| formula | symmetry | system | theory | remark | result |
|---|---|---|---|---|---|
| fcc Ir Σ3(111)[1-10] symmetrical tilt grain boundary with S solute | - | one solute atom per 0.77 nm² | RPBE | the same calculation in r2SCAN missed its lab check | segregation energy from a substitutional site in bulk Ir (negative if bound) (most stable site) -0.19 eV |
| adsorbate-free Ru(0001) | - | etch step CH3Cl(g) → CH3 (on 3 Ru) + Cl (on 3 Ru) (CH3Cl breaking its C-Cl bond), 1.01 nm² cell | RPBE//r2SCAN+rVV10 | not checked against measurements | adsorption energy before reaction (negative if bound) 0.04 eV; reaction energy (from the separated reactants to the product) -1.43 eV |
| amorphous indium gallium zinc oxide with an atomic ratio of In:Ga:Zn = 1:2:1 | - | O atom (bonded to 2 Ga and 1 Zn; to 3 Ga and 1 Zn without the defect; 3.98 Å from the defect) at interstitial H (charge -1; as a hydroxyl; nearest metals Zn at 2.4 Å, Ga at 2.5 Å, Zn at 2.6 Å, Ga at 2.7 Å and Zn at 2.7 Å) | r2SCAN | such values missed their lab check; a learned potential made the glass; it may ionize in a larger cell; metals trap two of the electrons, and in HSE06 such forms are almost never as stable as charge +1 | quadrupole coupling C_Q of ¹⁷O 4.06 MHz; field-gradient asymmetry η 0.79 |
| β-Si3N4(0001) with 6.0 OH and 6.0 NH per nm² | - | reaction O-H* + Mo(C6H6)2 → O-Mo(C6H6)(C6H6·H)*, 1.50 nm² cell | HSE06-D3(BJ)//r2SCAN+rVV10 | r2SCAN+rVV10 missed its lab check on barriers; a lower path may exist; a structure isn't fully relaxed; the slab has a lower form | transition-state energy (relative to the separated reactants) 0.91 eV |
| pair of neutral Ge and Xe atoms in vacuum | - | lowest electronic state found, relative to the separate atoms | scalar-relativistic CCSD(T) | not checked against measurements | interaction energy (1.3 Å apart) 63.06 eV; interaction energy (1.4 Å apart) 43.95 eV; interaction energy (1.5 Å apart) 30.69 eV; interaction energy (1.6 Å apart) 21.42 eV; interaction energy (1.8 Å apart) 10.38 eV; interaction energy (2 Å apart) 4.956 eV |
| (10-10) surface of GaN with one OH bonded to each outermost gallium atom and one H to each outermost nitrogen atom | - | etch step *Ga + *OH + HF(g) + HF(g) → *Ga-F + HF(g) + H2O(g) (HF turning OH into H2O, with a second HF as the proton's relay), 0.99 nm² cell | transition-state theory on r2SCAN+rVV10 | not checked against measurements; a higher saddle may lie on the way; the products lie above the transition state; the saddle covers only a later part of the step | log10 of the rate constant of crossing the barrier in s⁻¹ (from the start of the path, 25 °C) 10.2; log10 of the rate constant of crossing the barrier in s⁻¹ (from the start of the path, 250 °C) 11.0; log10 of the rate constant of crossing the barrier in s⁻¹ (from the start of the path, 600 °C) 11.4 |
| 1.56 at.% Ga-substituted Ge (Fd-3m, impurity density 6.8×10²⁰ cm⁻³) | - | periodic array of neutral dopants, at the undoped r2SCAN lattice, no spin-orbit coupling, conduction band edge taken at L | HSE06 on r2SCAN geometries | this method missed its lab check; the band edge that is followed isn't the host's outermost in this method | calculated change in the band gap (undoped host with as many holes in jellium) -0.015 eV |
| N on O's site in amorphous InGaZnO4 | - | at an O site originally bonded to Ga at 1.88 Å, Zn at 2.06 Å, Ga at 2.15 Å, In at 2.18 Å, Fermi level at the conduction band minimum, against ½N2 and ½O2 | HISS | a learned potential made the glass; not checked against measurements, and a related check on crystals missed; one site in one model; may include the glass's own relaxation; includes a lasting rearrangement of the glass | formation energy (charge +1) 6.25 eV |
| gaseous WI3 | - | name: tungsten triiodide | ωB97M-V//ωB97X-D3(BJ) | a ground state's spin is unsure | change in the cation's energy on relaxing from the neutral's geometry -0.09 eV |
| zircon-type hafnium silicate | - | substitutional Al impurity at the Si site, net spin 2 μB at charge +1 and 1 μB at charge 0 | HSE06 | the same atoms are lower as another defect | transition level above valence band (+1/0) 0.21 eV; transition level below conduction band (+1/0) 7.04 eV |
| elementary step CH2CH* → CH2* + CH* on θ-CuAl2(001) with Al termination | - | - | optB88-vdW//rev-vdW-DF2 | the same calculation in rev-vdW-DF2 missed its lab check | activation barrier from the adsorbed reactant 1.56 eV |
| Ti2Rh | I4/mmm | - | PBEsol | not checked against measurements | product ρλ of resistivity and mean free path (constant mean free path, along a) 12.5 ×10⁻¹⁶ Ω m²; product ρλ of resistivity and mean free path (constant mean free path, along c) 20.4 ×10⁻¹⁶ Ω m²; product ρλ of resistivity and mean free path (constant mean free path, averaged over directions) 14.3 ×10⁻¹⁶ Ω m² |
| AlB2-type titanium diboride | P6/mmm | r2SCAN structure | PBEsol | - | ballistic conductance per area (across the (0001) plane) 0.289 ×10¹⁵ S/m²; ballistic conductance per area (across the (10-10) plane) 0.343 ×10¹⁵ S/m²; ballistic conductance per area (across the (11-20) plane) 0.345 ×10¹⁵ S/m²; ballistic conductance per area (across the (10-11) plane) 0.326 ×10¹⁵ S/m² |
| adsorbate-free Co(0001) against model SiOCH (methylated a-SiO2, 2.8 Si-bound CH3 and 1.4 OH per square nanometre) | - | initial uptake of bis(ethylcyclopentadienyl)ruthenium after the inhibitor butanal (100 Pa; a layer with a one-molecule gap in each cell wherever it stays), precursor at 10 Pa | transition-state theory on rev-vdW-DF2//r2SCAN+rVV10 (no better than guessing on published processes) | this method missed its lab check on sticking probabilities; first steps on ideal surfaces, not a film's selectivity; one patch of a glass that a learned potential made; the slab may have a lower form; this approach missed its lab check on selectivity; uptake on Co(0001) is rough; uptake on SiOCH may be too high | log10 of the uptake rate on Co(0001) over that on SiOCH (250 °C) 1.5; log10 of the uptake rate on Co(0001) over that on SiOCH (350 °C) 0.5 |
| the aqueous cleavage of the Si-F bond of Si(SiH3)3-F (a cluster model of silicon after a halogen's etch) by water (helped by F⁻) | - | 3 further explicit waters, etchant at 1 mol/L, associative path | PBE0-D3(BJ)/SMD//B3LYP-D4 | this method missed its lab check | Gibbs energy barrier at 25 °C (largest rise from the reactants or any minimum reached first, even off the path) 53.6 kJ/mol; log10 of the Eyring rate per bond in s⁻¹ (25 °C, 1 mol/L of etchant) 3.4 |
| compacted SiO2 glass | - | one HF molecule, at one cell's bottleneck, in a ring of 10 Si and 10 O atoms, centred 1.87 Å from the nearest atom of the undisturbed glass, closest contact H to O 1.58 Å | transition-state theory on r2SCAN+rVV10 | not checked against measurements; the glass is a bond-switching model; uncertain by an order of magnitude or more; a real film may be far more permeable | log10 of the permeability in mol/(m s Pa) (that cell's, dilute gas, 200 °C) -23.2; log10 of the permeability in mol/(m s Pa) (that cell's, dilute gas, 400 °C) -20.8; log10 of the permeability in mol/(m s Pa) (that cell's, dilute gas, 900 °C) -18.3 |
| the gas-phase dissociation CoCp(C2H4)2 → CoCp(C2H4) + C2H4 | - | - | r2SCAN-D4//ωB97X-D3(BJ) | not checked against measurements; the double hybrid and the other functionals disagree | bond dissociation energy at 0 K 1.06 eV |
| beta-gallium oxide | C2/m | substitutional Te impurity at the O site, on the O site with 4 Ga neighbours at a mean 2.01 Å, net spin 0 μB at charge +6 and 1 μB at charge +5, in a metastable form at charge +5 | HISS | it has rearranged away from the named sites; the same atoms are lower as another defect; one charge is never the lowest (negative U); an unsure charge correction; one vibration describes it poorly; from an extrapolated curve; such barriers missed their lab check, and real ones can be far lower | Marcus capture barrier (electron capture at charge +6) 0.07 eV |
| zinc-blende GaAs | F-43m | B on As's site, charge -2, atom: B with 4 Ga at 2.08 Å, part of the defect | HSE06 ΔSCF on r2SCAN geometries | such values missed their lab check, which had only other elements; one k-point can split like atoms by about 0.3 eV | core-level B 1s binding-energy shift (relative to B on Ga's site at charge 0) -3.32 eV |
| solid Nb(NMe2)4Cl | - | molecular crystal, space group P21/c, 4 formula units per primitive cell, hypothetical packing copied from the Ta analogue | r2SCAN+rVV10//rev-vdW-DF2 | the same calculation in rev-vdW-DF2 missed its lab check on differences between like compounds | static sublimation energy (no vibrations) 108.4 kJ/mol; sublimation enthalpy at 298 K (estimated as the static energy minus 2RT) 103.4 kJ/mol |
| Ru substituting for Se in free-standing monolayer 2H-WSe2 | - | - | dielectric-dependent range-separated hybrid r2SCAN | - | most stable charge with Fermi level in mid gap 0.00 e; highest stable charge 1 e; lowest stable charge -1 e |
| gaseous Ta(NtBu)Br⁻ | - | doublet, anion of: bromo(tert-butylimido)tantalum | ωB97X-D3(BJ) | - | Hirshfeld charge on the Ta atom -0.05 e; Hirshfeld charge on the tert-butylimido ligand -0.54 e; Hirshfeld charge on the Br atom -0.41 e; Hirshfeld spin population on the Ta atom 1.02; Hirshfeld spin population on the tert-butylimido ligand -0.03; Hirshfeld spin population on the Br atom 0.01 |
| HfGa2-type TiAl2 | - | - | rev-vdW-DF2 | not checked against measurements | harmonic free energy of formation at 200 °C -0.405 eV/atom; harmonic free energy of formation at 300 °C -0.399 eV/atom; harmonic free energy of formation at 400 °C -0.392 eV/atom |
| Cu in place of one Si atom 2.3 Å below the Mo/Si-terminated tetragonal MoSi2(110) surface | - | - | rev-vdW-DF2 | this method missed its lab check on pure metals; reference state: run without spin, though it may be magnetic | segregation energy (from the like site 4.5 Å deep, negative if this site is favored) 0.01 eV |
| SrNb4O6 | P4/mmm | r2SCAN structure | HSE06 + Boltzmann transport with a constant mean free path | the same calculation in r2SCAN missed its lab check; the mean Hall coefficient's sign depends on the scattering that is assumed; so anisotropic that a polycrystal's value can lie far from the mean; numerically unsure, as it hardly conducts in one direction | ordinary weak-field Hall coefficient at 295 K (negative if electron-like) (field along a) -6.00 ×10⁻¹⁰ m³/C; ordinary weak-field Hall coefficient at 295 K (negative if electron-like) (field along c) -6.50 ×10⁻¹⁰ m³/C; ordinary weak-field Hall coefficient at 295 K (negative if electron-like) (averaged over directions) -6.16 ×10⁻¹⁰ m³/C |
| layered hexagonal (held flat) GaN with Sc on 16.7% of the cation sites | - | clamped to the wurtzite phase's (0001) plane at -1% biaxial strain, one quasi-random Ga40Sc8N48 cell | HSE06 on r2SCAN+rVV10 geometries | not checked against measurements | highest filled level relative to the wurtzite film's (aligned at the anions) 0.53 eV; lowest empty level relative to the wurtzite film's (aligned at the anions) 0.22 eV |
| gaseous PdI | - | name: palladium monoiodide | PBE0-D3(BJ)//ωB97X-D3(BJ) | not checked against measurements; includes a large, rough spin-orbit shift; a ground state's spin is unsure | adiabatic ionization energy 8.67 eV |
| amorphous indium gallium zinc oxide with an atomic ratio of In:Ga:Zn = 1:3:2 | - | Ga atom (bonded to 4 O; 3.91 Å from the defect) at interstitial H (charge -1; as H on metal; nearest metals Zn at 1.7 Å, Zn at 1.7 Å, Zn at 2.4 Å, Zn at 3.1 Å and In at 3.1 Å) | r2SCAN | such values missed their lab check; a learned potential made the glass; usually not the lowest form at this charge | quadrupole coupling C_Q of ⁷¹Ga 15.9 MHz; field-gradient asymmetry η 0.53 |
| the reaction CH3CH* + O* → CH2CH* + OH* on Pt(111) | - | - | harmonic transition-state theory on r2SCAN+rVV10//rev-vdW-DF2 | the same calculation in rev-vdW-DF2 missed its lab check on barriers | log10 of the forward rate constant in s⁻¹ (200 °C, per site at unit coverages) 1.8; log10 of the forward rate constant in s⁻¹ (300 °C, per site at unit coverages) 3.8; log10 of the forward rate constant in s⁻¹ (400 °C, per site at unit coverages) 5.1; log10 of the backward rate constant in s⁻¹ (300 °C, per site at unit coverages) 2.2 |
| gas-phase dissociative electron attachment e⁻ + Si(OH)3(OMe) → Si(OH)2(OMe) + OH⁻ | - | - | r2SCAN-D4//ωB97X-D3(BJ) | not checked against measurements | thermochemical threshold energy at 0 K 3.99 eV |
| gaseous GeF⁺ | - | singlet, cation of: fluorogermylidyne radical | ωB97X-D3(BJ) | - | zero-point energy 0.051 eV; harmonic wavenumber 819 cm-1 |
| wurtzite AlN with Gd on 33.3% of the cation sites | - | (0001) film at +1% biaxial strain, one quasi-random Al32Gd16N48 cell, single domain | r2SCAN+rVV10 | not checked against measurements | elastic constant C11 239 GPa; elastic constant C12 122 GPa; elastic constant C13 114 GPa; elastic constant C33 229 GPa; elastic constant C44 74 GPa |